- Ag1 Au9 Mg2 (#123), substitutional cadmium impurity at the magnesium site (Cd_Mg), 1 in 4: PBEsol average DOS within approximately ±0.4 eV of the Fermi level 0.293 states/eV per atom
- Al3 Ge2 Mg3 Pt1 (#189), substitutional lead impurity at the germanium site (Pb_Ge), 1 in 6: LAK average DOS within approximately ±0.4 eV of the Fermi level 0.196 states/eV per atom